Calculated properties

GGA-PBE gives Ba2LaSbO6 in C2/m an enthalpy of formation of -2.59 eV atom⁻¹.
r²SCAN gives HfN3VZr in I4mm (remark: doubtful: it includes the strain energy of another functional's geometry) an enthalpy of formation of -1.76 eV atom⁻¹.
GGA-PBE gives Nb2O8TiW in Pmmm (remark: doubtful: it includes the strain energy of another functional's geometry) an enthalpy of formation of -2.42 eV atom⁻¹.
PBE+D3(BJ) predicts that Hf2Se8TaZr in P2/m has an enthalpy of formation of -1.18 eV atom⁻¹.